{"formula": "Ti4Li2O9(0 0 1)", "sg": "#11", "xc": "r2SCAN", "surface energy [J/m2]": 0.67}